kyawthuite (bismuth antimonate) was studied in PBEsol, where its lowest optical phonon at the zone centre (negative if imaginary) equals 56.32 cm⁻¹, its mean electronic relative permittivity equals 5.579 and its long-wavelength refractive index (mean over directions) equals 2.362.
Hf2Cd in I4/mmm was studied in PBE, where its lowest optical phonon at the zone centre (negative if imaginary) equals 83.60 cm⁻¹.
Na2ClBr in R-3m was studied in PBEsol, where its lowest optical phonon at the zone centre (negative if imaginary) equals 92.43 cm⁻¹, its mean electronic relative permittivity equals 2.764, its long-wavelength refractive index (mean over directions) equals 1.662 and its birefringence (extraordinary less ordinary index) equals -0.006.
Within PBE, CaMgF$_{4}$ in Cmmm, no. 65 (+3.6% uniaxial strain along [100]) is found to have a lowest optical phonon at the zone centre (negative if imaginary) of 78.64 cm⁻¹, a mean electronic relative permittivity of 2.037 and a long-wavelength refractive index (mean over directions) of 1.427.
InAl$_{2}$ in P$\bar{3}$m1, no. 164 was studied in PET-MAD-S 1.6 (machine-learned potential), where its lowest optical phonon at the zone centre (negative if imaginary) equals 51.47 cm⁻¹.
Within PBEsol, Co3PbN in Pm-3m is found to have a lowest optical phonon at the zone centre (negative if imaginary) of 127.2 cm⁻¹.
InGaS$_{2}$ in R3m, no. 160 (+1% biaxial strain in the (0001) plane) was studied in MACE-MPA-0+D3(BJ) (machine-learned potential), where its lowest optical phonon at the zone centre (negative if imaginary) equals 65.77 cm⁻¹.
Within PBE, B1 lanthanum arsenide (+1% uniaxial strain along [111]) is found to have a lowest optical phonon at the zone centre (negative if imaginary) of 119.0 cm⁻¹.